Task: estimate the r2SCAN+rVV10 result for Hf2As4O13F2 (space group C2, No. 5).
Answer: density 4.51 g/cm³, energy above competing phases 43 meV/atom and cohesive energy 5.23 eV/atom

Task: estimate the DFT (PBE) result for CeNi6Al3 intermetallic (space group P6/mmm, No. 191).
Answer: net moment 0.00 μB per atom

Task: estimate the HSE06 hybrid DFT result for the cesium hafnium telluride Cs2HfTe6 (space group R32, No. 155).
Answer: calculated band gap 1.42 eV

Q: What does r2SCAN meta-GGA give for NaCaFeN2 (space group P212121)?
A: The net moment is 0.00 μB per atom.

Q: What does r2SCAN meta-GGA give for the yttrium iron germanide Y2FeGe6 (space group Amm2, No. 38)?
A: The energy of formation is -0.39 eV per atom.

Q: What does r2SCAN meta-GGA give for K2MgMo2O8·2H2O (space group P-1, No. 2)?
A: The net moment is 0.00 μB per atom.

Q: What does r2SCAN+rVV10 give for YO(OH) (space group P6_3mc, No. 186)?
A: The volume is 10.6 Å³ per atom.

Q: What does r2SCAN meta-GGA give for Ni7Rh4H4 (space group I4/mmm)?
A: The energy of formation is 0.03 eV per atom.

Q: What does r2SCAN meta-GGA give for LiCuBe5 intermetallic (space group P-6m2, No. 187)?
A: The density is 3.04 g/cm³, the energy above competing phases is 19 meV/atom, the cohesive energy is 3.54 eV/atom and the states at Fermi level is 0.11 per eV per atom.

Task: estimate the r2SCAN meta-GGA result for the copper ruthenium oxide Cu3Ru4O12 (space group Im-3, No. 204).
Answer: largest atomic moment 1.13 μB, magnetisation 0.41 T, size of the spin polarisation at Fermi level 97 % and lead of parallel spins over the best other order 39.4 meV per magnetic atom

Q: What does r2SCAN meta-GGA give for CsClF2 (space group I4/mcm)?
A: The net moment is 0.00 μB per atom.

Task: estimate the DD-r2SCANH with spin-orbit coupling result for Li3Ga3(BO3)4 (space group I-43d, No. 220).
Answer: excess of the least direct gap over the band gap by DD-r2SCANH 0.00 eV

Task: estimate the DFT (PBE) result for the titanium rhodium telluride Ti6RhTe (space group Pm-3, No. 200).
Answer: energy of formation -0.39 eV per atom

Q: What does r2SCAN meta-GGA give for BaSrSn intermetallic (space group Pnma, No. 62)?
A: The energy of formation is -0.79 eV per atom.

Task: estimate the HSE06 hybrid DFT result for the potassium chromium molybdenum selenide K2Cr3Mo3Se6 (space group P-6, No. 174).
Answer: calculated least direct gap 1.24 eV

Task: estimate the r2SCAN+rVV10 result for the rubidium gold arsenide Rb2Au3As2 (space group P-3m1, No. 164).
Answer: density 6.68 g/cm³, energy above competing phases 34 meV/atom and cohesive energy 3.14 eV/atom